Computed values

Within DFT-LDA, NbMo2CrN4 in P3m1 (P3m1 order with 4% unlike pairs) (remark: doubtful: it includes the strain energy of another functional's geometry) is found to have a total energy minus that of the P3m1 configuration in which 9% of pairs are unlike of -2.812 meV per atom.

rhombohedral silver molybdenum bromide Ag2MoBr6 in R-3 (+0.5% [11-20] uniaxial strain) was studied in rev-vdW-DF2, where its net magnetization equals 0.2 Bohr magnetons per atom.

Within GGA-PBEsol, triclinic Sc-Hf-Zr-Co compound Sc2HfZr2Co2 in P1 (+2% [100] uniaxial strain) is found to have a V/N of 19 Å³ per atom.

Within rVV10, triclinic C7H10N2O2 in P-1 (remark: without LO-TO splitting) is found to have a maximum zone-center phonon frequency (no LO-TO splitting) of 3180 1/cm.

Within GGA-PBEsol, LuInOSe2 in Aem2 (on the lattice of LaInOSe2) is found to have an average nearest-neighbour interatomic distance of 2.453 Å and an avg. NN distance at the Lu site (4 neighbors) of 2.272 Å.

monoclinic magnesium aluminum phosphide Mg3Al2P4 in C2/c was studied in rMS-RPBEl, where its V/N equals 20 Å³ per atom.

tetragonal manganese iron telluride MnFe3Te4 in P-42m was studied in GGA-PBEsol, where its a-axis length equals 5.685 Å, its c equals 5.617 Å, its density ρ equals 6.704 g/cm³ and its average nearest-neighbour interatomic distance equals 2.527 Å.

Sc3Ru2Ga in P4/mmm was studied in HSE06 hybrid DFT, where its C33 equals 180.2 GPa, its C44 equals 67.64 GPa, its isotropic Poisson ratio (VRH) equals 0.272, its polycrystalline P-wave velocity equals 5.697 km s⁻¹, its polycrystalline transverse sound velocity equals 3.187 km s⁻¹ and its ΘD (elastic) equals 409.7 K.

orthorhombic titanium cobalt palladium silicide Ti3Co2PdSi3 in Amm2 was studied in MACE-MPA-0 (machine-learned potential), where its ΔEf equals -0.8 eV/atom.

PbCd2Se2Te in P3m1 was studied in PET-OMAD-S (machine-learned potential) (remark: without LO-TO splitting), where its maximum zone-center phonon frequency (no LO-TO splitting) equals 145 1/cm.

CdHg2ZnS4 in P3m1 was studied in AM05, where its ΔEf equals -0.4 eV/atom.

Within PET-OMat-S (machine-learned potential), trigonal CoCuNaSeTe in P3m1 is found to have a G_VRH of 13.99 GPa, a polycrystalline Young's modulus (Hill) of 37.11 GPa, a C11 of 58.36 GPa, a C12 of 26.21 GPa, a C13 of 24.72 GPa and a C33 of 52.44 GPa.

cubic barium iridium scandium oxide Ba2IrScO6 in Fm-3m was studied in BLYP (remark: doubtful: it includes the strain energy of another functional's geometry), where its ΔEf equals -2.6 eV/atom.

rhombohedral iron indium silicide Fe6InSi in R-3m was studied in BEEF-vdW, where its density of electronic states g(E) within roughly 0.2 eV on either side of the Fermi level equals 0.803 states/eV per atom, its spin polarization ratio near the Fermi energy equals -37.26 % and its highest spin moment of any atom equals 2.429 Bohr magnetons.

Within GGA-PBEsol, tetragonal As3Ga2In4P3 in P-4m2 is found to have a ΔEf of -0.2 eV/atom.

Within MACE-MPA-0 (machine-learned potential), cubic BaFeO6ScSr in F-43m is found to have a V/N of 13 Å³ per atom.